Computed values

nickel monoaluminide (NiAl), (110) film, about 12 Å thick, with Fe for the outermost Al
functional: DFT-PBE
DOS within ~0.2 eV of EF: 0.683 states/eV per atom
spin polarization around the Fermi energy: -42.19 %
largest local magnetic moment (spin contribution): 3.040 μ_B

Co2NiSi6 [No. 164]
functional: DFT-PBEsol
DOS within ~0.2 eV of EF: 0.227 states/eV per atom

B1 zirconium(IV) carbide
functional: DFT (LDA)
DOS within ~0.2 eV of EF: 0.155 states/eV per atom
Fermi-surface average of vF: 5.581 10⁵ m/s

AgTiGe, (10-10) film, about 12 Å thick (on the ordered crystal's own axes), with Tl for the outermost Ag
functional: WC
DOS within ~0.2 eV of EF: 0.886 states/eV per atom
spin polarization around the Fermi energy: -1.28 %
largest local magnetic moment (spin contribution): 0.183 μ_B

SnGeSb2(110) surface [No. 122], 8.6 Å film
functional: DFT (r2SCAN)
DOS within ~0.2 eV of EF: 0.420 states/eV per atom

Pt2GeSi(100) surface [No. 51], 7.3 Å film
functional: DFT-PBE
DOS within ~0.2 eV of EF: 0.266 states/eV per atom

fluorite-type titanium(II) hydride(110) surface, 7.7 Å film
functional: WC
DOS within ~0.2 eV of EF: 0.493 states/eV per atom

ZrNiGe2 [No. 31]
functional: DFT (r2SCAN)
DOS within ~0.2 eV of EF: 0.371 states/eV per atom